With r2SCAN, we obtain for LaMg4Cu (space group P-62m) a superconducting transition temperature for μ* = 0.10 of 0.20 K and a superconducting transition temperature for μ* = 0.16 of 0.00 K.
Calculations on tetragonal Ru4Al3B2 (space group P4/mmm, No. 123) with r2SCAN yield a superconducting transition temperature for μ* = 0.10 of 0.13 K and a superconducting transition temperature for μ* = 0.16 of 0.00 K.
Calculations on hexagonal ThRhSn (space group P-62m, No. 189) with r2SCAN yield a superconducting transition temperature for μ* = 0.10 of 0.00 K and a superconducting transition temperature for μ* = 0.16 of 0.00 K.
Calculations on rhombohedral Sr2Pd3Ag (space group R-3m, No. 166) with r2SCAN yield a superconducting transition temperature for μ* = 0.10 of 0.00 K and a superconducting transition temperature for μ* = 0.16 of 0.00 K.
Calculations on Ti3SnC2 MAX phase (space group P6_3/mmc, No. 194) with PBEsol+SOC yield a superconducting transition temperature for μ* = 0.10 of 0.00 K and a superconducting transition temperature for μ* = 0.16 of 0.00 K.
Calculations on CuAl2-type Ta2Ni (space group I4/mcm) with PBEsol+SOC yield a superconducting transition temperature for μ* = 0.10 of 4.0 K and a superconducting transition temperature for μ* = 0.16 of 1.8 K.
With r2SCAN, we obtain for Ti4ON3 (space group Pm-3m) a superconducting transition temperature for μ* = 0.10 of 26 K and a superconducting transition temperature for μ* = 0.16 of 19 K.
Calculations on tetragonal SnP with r2SCAN yield a superconducting transition temperature for μ* = 0.10 of 0.46 K and a superconducting transition temperature for μ* = 0.16 of 0.00 K.
Calculations on fluorite-type CoSi2 (space group Fm-3m) with r2SCAN yield a superconducting transition temperature for μ* = 0.10 of 1.0 K and a superconducting transition temperature for μ* = 0.16 of 0.12 K.
Calculations on CaZnGa3 (space group I-4m2) with r2SCAN yield a superconducting transition temperature for μ* = 0.10 of 0.15 K and a superconducting transition temperature for μ* = 0.16 of 0.00 K.
Calculations on Cr (space group Pm-3n) with r2SCAN yield a superconducting transition temperature for μ* = 0.10 of 0.00 K and a superconducting transition temperature for μ* = 0.16 of 0.00 K.
Calculations on Ti3TaC4 (space group Pm-3m) with PBEsol+SOC yield a superconducting transition temperature for μ* = 0.10 of 1.0 K and a superconducting transition temperature for μ* = 0.16 of 0.00 K.
Calculations on orthorhombic ScCuGa2 (space group Cmcm, No. 63) with r2SCAN yield a superconducting transition temperature for μ* = 0.10 of 0.16 K and a superconducting transition temperature for μ* = 0.16 of 0.00 K.
Calculations on tetragonal Mg3PtAu2 (space group P4/mmm, No. 123) with PBEsol+SOC yield a superconducting transition temperature for μ* = 0.10 of 0.16 K and a superconducting transition temperature for μ* = 0.16 of 0.00 K.
Calculations on tetragonal La2MgCu2 (space group P4/mbm, No. 127) with r2SCAN yield a superconducting transition temperature for μ* = 0.10 of 4.1 K and a superconducting transition temperature for μ* = 0.16 of 2.3 K.
With r2SCAN, we obtain for tetragonal La2MgNi2 (space group P4/mbm, No. 127) a superconducting transition temperature for μ* = 0.10 of 2.8 K and a superconducting transition temperature for μ* = 0.16 of 1.3 K.